Computed values

* amorphous As19Ge17Si10Te54: DFT-r2SCAN (remark: a learned potential made the glass) static k value 18.9
* melt-quenched amorphous Al-Lu-La-O (cation ratio Al:Lu:La = 66:20:14): DFT-r2SCAN (remark: a learned potential made the glass) static k value 12.3
* melt-quenched amorphous SiC0.057N0.08 (density 2.356 g/cm³): DFT-r2SCAN (remark: a learned potential made the glass) static k value 15.0
* melt-quenched amorphous S-Ge-Se (25 at.% Ge and 8 at.% Se, balance S): DFT-r2SCAN (remark: a learned potential made the glass) static k value 5.62
* melt-quenched amorphous Se-Ge-Sb (29 at.% Ge and 11 at.% Sb, balance Se): DFT-r2SCAN (remark: a learned potential made the glass) static k value 14.6
* melt-quenched amorphous Si-C-H-O (22 at.% C, 12 at.% H and 8 at.% O, balance Si, density 2.474 g/cm³): DFT-r2SCAN (remark: a learned potential made the glass) static k value 12.9
* melt-quenched amorphous hafnium yttrium aluminum titanium oxide (Hf0.54Y0.24Al0.11Ti0.11O1.825): DFT-r2SCAN (remark: a learned potential made the glass) static k value 18.6
* melt-quenched amorphous silicon magnesium titanium oxide (Si0.61Mg0.32Ti0.07O1.68): DFT-r2SCAN (remark: a learned potential made the glass) static k value 5.95
* melt-quenched amorphous SiMgON (31 at.% Si, 9.2 at.% Mg, 37.1 at.% O and 22.7 at.% N): DFT-r2SCAN (remark: a learned potential made the glass) static k value 7.65
* amorphous Hf53Nb28Si19 oxide: DFT-r2SCAN (remark: a learned potential made the glass) static k value 16.2
* melt-quenched amorphous SiMgON (35.6 at.% Si, 4.8 at.% Mg, 26.8 at.% O and 32.8 at.% N): DFT-r2SCAN (remark: a learned potential made the glass) static k value 7.08
* melt-quenched amorphous LaSiON (20.6 at.% La, 20.6 at.% Si, 31.7 at.% O and 27 at.% N): DFT-r2SCAN (remark: a learned potential made the glass) static k value 17.6